Computed values

Calculations on a (10-14)-oriented surface of TiVN2 in R-3m (slab: large) with RPBE (remark: relaxed again into space group C2/c) yield a DFT (RPBE) adsorption energy for H* of 0.26 eV.
Calculations on SrSi4O9 in P21 with PBE0 yield an E_form of -2.97 eV/atom.
Calculations on Ca2MgTeSe2 in Immm with G0W0@r²SCAN (with r²SCAN's spin-orbit coupling added) yield a calculated Eg^dir (G0W0+SOC) of 3.27 eV and a calculated energy of the minimum direct gap above Eg in G₀W₀ with SO coupling of 0.00 eV.
Calculations on TlBiMoO5 in P-1 with r2SCAN meta-GGA yield a bulk elastic modulus of 21 GPa.
Calculations on Li2FeAlO4 in Pc with r²SCAN+U yield a maximum local magnetic moment of 3.80 Bohr magnetons, a μ0M of 0.00 T and a ferromagnetic stabilization energy relative to the lowest competing magnetic order of -2 meV per magnetic atom.
With r²SCAN+rVV10, we obtain for Ni7PtGa16S32 in C2/m an E_form of -0.72 eV/atom.
Calculations on Ca2GaSbO6 in R3 with r²SCAN+rVV10 yield a magnetization M of 0.00 Bohr magnetons per atom.
With r2SCAN meta-GGA, we obtain for GaAlN2 in Pmc21 a bulk elastic modulus of 204 GPa.
Calculations on CsAlSe2 in C2/c with r2SCAN meta-GGA yield a mean atomic volume of 34.8 A^3/atom.
Calculations on YMgAgAs2 in P3m1 with r²SCAN+rVV10 yield an E_form of -0.96 eV/atom.
Calculations on a (118)-oriented surface of Y3Ni8Ge8 in I4/mmm with r2SCAN meta-GGA (remark: on (118), O next to Y, H to Ni and Y) yield a kinetic barrier to dissociation of surface-bound H2O with the r2SCAN meta-GGA of 0.57 eV, a DFT-r2SCAN energy of side-by-side H2O dissociation products of -1.43 eV and a r2SCAN transition-state energy for H2O dissociation of -0.49 eV.
Calculations on Ta2CuN in P63/mmc with r2SCAN meta-GGA yield a magnetization M of 0.00 Bohr magnetons per atom.
Calculations on FeCo3Si8 in Pm-3m with r2SCAN meta-GGA yield a magnetization M of 0.00 Bohr magnetons per atom.
Calculations on K2AgNbS4 in Fddd with r²SCAN+rVV10, without spin-orbit coupling, averaged at 300 K, over all directions yield an average hole effective mass of 1.36 mₑ.
With r2SCAN meta-GGA, we obtain for Hf3Al3C in Fd-3m a mass density of 9.10 g/cm^3, a decomposition energy (negative if stable) of 84 meV/atom, an atomisation energy per atom of 5.94 eV/atom and a density of states at the Fermi level of 0.66 per eV per atom.
Calculations on Sc5Zr2Ta3Os10 in I4/mmm with r2SCAN meta-GGA yield a bulk elastic modulus of 228 GPa.